Calculated properties

| Compound | Space group | System | Functional | Displacement u_⊥ from the bulk lattice site (normal to the vicinal plane, positive outwards) [angstrom] | Mean bond strain with respect to the bulk crystal [%] |
|---|---|---|---|---|---|
| cubic titanium nitride (TiN) | Fm-3m, No. 225 | type A step edge (close-packed, square-microfaceted) on the titanium-terminated (111) face, one-layer step without reconstruction, taken from a (223) vicinal with 12.0 Å terraces, most stable PBEsol edge at the centre of the chemical potential window, lowest coordination at N (CN 3), 1.3 more N per period along the step than bulk and terraces account for, reported for the N atom of CN 3, counting neighbours out to 2.53 Å | DFT (PBEsol) | -0.17 | -9.0 |